DFT results

| compound | symmetry | case | method | defect formation enthalpy ΔHf [eV] |
|---|---|---|---|---|
| ZrIBr2 | Amm2 | neutral vacant Br site (site 1 of 3), vs. pure elements, 32 atoms/cell | r²SCAN+D3(BJ) | 4.1 |